| crystal | theory | Al-Cl distance in the transition state (breaking bond) [Å] | magnitude of the transition state's imaginary frequency (rigid slab) [cm-1] | net Bader charge on the adsorbate in the transition state [e] | zero-point correction to the forward barrier [eV] |
|---|---|---|---|---|---|
| surface dissociation step Al(CH2CHCH2)Cl2* + * → Al(CH2CHCH2)Cl* + Cl* on Al/Ir-terminated IrAl(110) | rev-vdW-DF2 | 3.29 | 46 | -0.11 | -0.01 |